Calculated properties

At the PBEsol+D3 level, KNaCu2S2 (No. 51) (ordering with Cm symmetry, 57% of pairs unlike) (remark: doubtful: it includes the strain energy of another functional's geometry) shows an energy relative to the Imm2 order of 0.973 meV/atom.

According to vdW-DF3-opt2, Ti4Ag3Au5 (I4mm) (I4mm order with 60% unlike pairs) (remark: doubtful: it includes the strain energy of another functional's geometry) has an energy relative to the Imm2 order of 1.549 meV/atom.

According to vdW-DF3-opt1, Pb4Se3Te (Pmmm) (remark: doubtful: it includes the strain energy of another functional's geometry) has an energy relative to the Imm2 order of -4.314 meV/atom.

At the HSE06 hybrid DFT level, La4Pt2Pd2As3P (Pmm2) (remark: doubtful: it includes the strain energy of another functional's geometry) shows an energy relative to the Imm2 order of 0.193 meV/atom.

According to HSE06 hybrid DFT, LaCoNiGa5 (C2/m) (remark: doubtful: it includes the strain energy of another functional's geometry) has an energy relative to the Imm2 order of -3.680 meV/atom.

At the r2SCAN meta-GGA level, YSc2In2N5 (C2/c) shows an energy relative to the Imm2 order of -1.753 meV/atom.

At the HSE06 hybrid DFT level, InAl2Ga2Sb5 (P1) shows an energy relative to the Imm2 order of -0.728 meV/atom.

At the GGA-PBEsol level, BaSrZr2O6 (No. 51) (ordering with Pmma symmetry, 33% of pairs unlike) shows an energy relative to the Imm2 order of -0.502 meV/atom.

According to PET-MAD-S 1.6 (machine-learned potential), CsRbNa2SeS (Pm) has an energy relative to the Imm2 order of -0.577 meV/atom.

At the HISS level, CsTlTcFCl5 (P42mc) (remark: doubtful: it includes the strain energy of another functional's geometry) shows an energy relative to the Imm2 order of -1.428 meV/atom.

At the HSE06 hybrid DFT level, Na3BrI2 (No. 9) (ordering with P1 symmetry, 56% of pairs unlike) (remark: doubtful: it includes the strain energy of another functional's geometry) shows an energy relative to the Imm2 order of -0.589 meV/atom.

According to r2SCAN meta-GGA, Sn3SSeTe (No. 12) (ordering with C2 symmetry, 57% of pairs unlike) (remark: doubtful: the cell's symmetry or starting geometry may have kept it from a lower structure) has an energy relative to the Imm2 order of -3.157 meV/atom.

At the mBEEF level, Hg3S2Te (No. 9) (ordered variant in P1) (remark: doubtful: it includes the strain energy of another functional's geometry) shows an energy relative to the Imm2 order of -1.743 meV/atom.

At the r2SCAN meta-GGA level, CsBH2F2 (No. 115) (ordering with Pmm2 symmetry, 0% of pairs unlike) shows an energy relative to the Imm2 order of -74.58 meV/atom.

At the DFT-LDA level, antimony arsenide (No. 51) (ordering with Pmma symmetry, 67% of pairs unlike) (remark: doubtful: it includes the strain energy of another functional's geometry) shows an energy relative to the Imm2 order of 51.62 meV/atom.

According to GGA-PBEsol, SrMg2Ti2O7 (No. 1) (ordering with Cm symmetry, 67% of pairs unlike) (remark: doubtful: it relaxed to a cell whose proportions differ from the given one's by over 8%) has an energy relative to the Imm2 order of 119.3 meV/atom.

According to B1WC, Cd3S2Te (No. 8) (ordered variant in Cm) (remark: doubtful: it includes the strain energy of another functional's geometry) has an energy relative to the Imm2 order of -0.010 meV/atom.

At the HSE06 hybrid DFT level, LaYAl2O6 (No. 51) (ordering with Pmma symmetry, 67% of pairs unlike) (remark: doubtful: it includes the strain energy of another functional's geometry) shows an energy relative to the Imm2 order of 4.283 meV/atom.

According to PBE0, SrPbHf2O6 (No. 51) (ordering with Pmma symmetry, 67% of pairs unlike) (remark: doubtful: it includes the strain energy of another functional's geometry) has an energy relative to the Imm2 order of 0.927 meV/atom.